* phenacite-type Ge$_3$N$_4$, starting from the P63 structure: DFT-LDA total energy with respect to the P63/m structure 0.00 meV/atom
* willemite-II Si$_3$N$_4$ (I$\bar{4}$3d, #220): PW91 (remark: doubtful: it includes the strain energy of another functional's geometry) total energy with respect to the P63/m structure 93.57 meV/atom